DFT results

Compound; Symmetry; System; Method; Remark; Result; experiment
BaSrTi2O6; P4/mmm; -; GW (G0W0@PBE); -; computed band gap 3.2 eV; Ba0.5Sr0.5TiO3 (alloy, Pm-3m): optical gap 3.05 eV (film, spin-coated at 5500 rpm on Si, annealed at 850 C, Tauc plot from reflectance)
IrCo₃; Pm-3m, #221; on the lattice of TaCo3; DFT-PBE; doubtful; mean Fermi velocity 2.874 10⁵ m/s; -
Ti₃Ta₂NbC₆; P3m1, #156; +2.4% biaxial strain in the (0001) plane; DFT-PBE; -; density of states within about 0.4 eV of the Fermi level 0.298 states/eV per atom; -
HfTiNb₂N₄; Pmm2, #25; -; DFT-PBE; -; formation energy -1.5 eV/atom; -
moissanite-6H (silicon carbide); -; started as P63mc; PET-OMAD-S (machine-learned potential); -; energy relative to the R3m structure -0.97 meV/atom; -
PbSiO4; Cmmm; -; DFT-PBE; -; volume 11 Å³/atom; -
Zr₃Ta₃Pb₄; Amm2, #38; -; rev-vdW-DF2; doubtful: it includes the strain energy of another functional's geometry; formation energy 0.3 eV/atom; -
HfPt₃Se₈; -; isolated sheet, +1.6% biaxial strain in its plane; optB86b-vdW; -; electron affinity 4.8 eV; -